DFT results

When a (110) slab of iron monoaluminide (thickness of about 8 Å, with substitution of the outermost Al by Ti) is calculated with DFT-PBE, the magnetic moment is 0.29 μB per atom.

In experiments on Mn3Ga (cubic D0_3, Fm-3m), the saturation moment per atom is 0.133 μB (film, 300 K, on V-buffered MgO, possible atomic disorder). When cubic Heusler Mn<sub>3</sub>Ga is calculated with DFT-PBE (remark: not the ground state), the magnetic moment is 0.82 μB per atom.

When a (11-20) slab of sodium chromium selenide NaCrSe<sub>2</sub> (film thickness ~8 Å, plane indexed on the ordered lattice) is calculated with PBEsol+U, the magnetic moment is 0.75 μB per atom.

When bcc iron(111) (slab thickness = 4.0 Å) is calculated with WC, the magnetic moment is 2.51 μB per atom.